First-principles data

[DFT-PBEsol] (10-10) Fe4MoTa surface [No. 164], 4.0 Å thick film: surface energy = 3.4 J/m²
[MACE-MPA-0 (machine-learned potential)] (10-11) MnSn surface [No. 191], 7.4 Å thick film: surface energy = 1.2 J/m²
[DFT (LDA)] (100) AlGeSc surface [No. 63], 9.8 Å thick film (remark: doubtful: it includes the strain energy of another functional's geometry): surface energy = 1.5 J/m²
[DFT-PBEsol] (10-11) CuGe4Ni2 surface [No. 166], 9.8 Å thick film: surface energy = 1.1 J/m²
[DFT-HSE06] (11-20) Au2GaScZn2 surface [No. 164], 6.7 Å thick film (remark: doubtful: it includes the strain energy of another functional's geometry): surface energy = 1.0 J/m²
[DFT-PBEsol] (001) monoclinic sodium hexafluoroscandate surface, 4.1 Å thick film: surface energy = 0.4 J/m²
[HSE03] BaAu3Si [R3m], (11-20) surface, 13.5 Å film (remark: doubtful: it includes the strain energy of another functional's geometry): surface energy = 0.7 J/m²
[DFT-HSE06] (101) Al5Ni2RuTi2 surface [No. 123], 5.7 Å thick film (remark: doubtful: it includes the strain energy of another functional's geometry): surface energy = 2.4 J/m²
[DFT-PBEsol] (110) CoFeNi surface [No. 123], 3.5 Å thick film: surface energy = 2.7 J/m²
[DFT-r2SCAN] (100) CoFePt2 surface [No. 139], 5.7 Å thick film (remark: doubtful: it includes the strain energy of another functional's geometry): surface energy = 2.3 J/m²
[DFT (LDA)] Sc2ZrO [Cmmm], (100) surface, 7.2 Å film (remark: doubtful: it includes the strain energy of another functional's geometry): surface energy = 1.6 J/m²
[MACE-MPA-0 (machine-learned potential)] LaIrSb [P-62m], (10-10) surface, 12.9 Å film: surface energy = 0.9 J/m²
[DFT-r2SCAN] W5Mo3 [P4/mmm], (110) surface, 8.9 Å film: surface energy = 3.4 J/m²
[DFT-r2SCAN] (10-10) Co2Ga3Ti3 surface [No. 189], 11.4 Å thick film: surface energy = 2.5 J/m²
[DFT-r2SCAN] CdSiPAs [Cc], (010) surface, 8.1 Å film: surface energy = 0.7 J/m²
[DFT-PBEsol] (100) S2SnSr surface [No. 11], 12.6 Å thick film: surface energy = 0.5 J/m²
[r2SCAN+SOC] (11-20) C3NNb2Ti2 surface [No. 166], 7.7 Å thick film (remark: doubtful: it includes the strain energy of another functional's geometry): surface energy = 3.3 J/m²
[DFT-HSE06] (110) In4ScY3 surface [No. 123], 12.9 Å thick film (remark: doubtful: it includes the strain energy of another functional's geometry): surface energy = 0.9 J/m²
[DFT-PBEsol] (001) layered perovskite dipotassium nickel tetrafluoride surface, 19.4 Å thick film (remark: not the ground state): surface energy = 0.2 J/m²
[optB86b-vdW] (100) AgBGeO4 surface [No. 82], 4.9 Å thick film (remark: doubtful: it includes the strain energy of another functional's geometry): surface energy = 0.6 J/m²
[DFT-PBEsol] (010) Mg2O3Zn surface [No. 40], 11.9 Å thick film: surface energy = 0.8 J/m²
[r2SCAN+rVV10] (10-10) Ga3Ni2RhZr3 surface [No. 189], 12.0 Å thick film: surface energy = 2.5 J/m²
[DFT-PBEsol] CaPd4P2 [P42/mnm], (001) surface, 7.4 Å film: surface energy = 1.5 J/m²
[DFT-HSE06] (010) GeNbPt surface [No. 62], 9.8 Å thick film (remark: doubtful: it includes the strain energy of another functional's geometry): surface energy = 2.1 J/m²